Calculated properties

optB86b-vdW run on WMo3S6Te2 (Imm2), +3% biaxial strain in the (010) plane (remark: doubtful: the gap is so narrow that the bands may be crossed or inverted) finished: calculated E_g = 0.07 eV
PBE0@PBE run on In₃Ga₂AlP₆ (Cm) finished: calculated E_g = 2.32 eV
vdW-DF-cx run on In₃AlAs₃Sb (Pmm2) finished: calculated E_g = 0.00 eV
LDA run on SrAgBi (P6₃/mmc), [112̄0]–[0001] shear strain: +3.38% finished: calculated E_g = 0.00 eV